At the DFT (r2SCAN) level, FeCo5Ga2 (space group I4/mmm) shows a mass that the first step takes up as S of 6.5 %. At the DFT (r2SCAN) level, CoFe₆Ge (space group R3m) shows a mass that the first step takes up as S of 11.8 %. According to DFT (r2SCAN), SnAuCu (space group I4/mmm) has a mass that the first step takes up as S of 2.8 %.